First-principles data

Neutral nickel on the antimony site in tetragonal Ni6 Sb1 (space group P4/mmm, no. 123) (28-atom cell) was studied in PBEsol+DMFT, where its largest long-lived d-shell local moment in the paramagnetic state equals 0.743 μ_B and its highest instantaneous on-site magnetic moment of the d electrons equals 1.066 μ_B.